First-principles data

Within r2SCAN with HSE06 band edges, a vacancy on the strontium sublattice in trigonal BaSr2MgSi2O8 (P-3m1) (in the growth limit that most favours this defect) (remark: further charges may be stable) is found to have a formation energy with Fermi level in mid gap of -0.76 eV.
Yttrium-site calcium in beta-YF3 (in the growth limit that most favours this defect) was studied in r2SCAN with HSE06 band edges (remark: further charges may be stable), where its formation energy with Fermi level in mid gap equals -1.81 eV.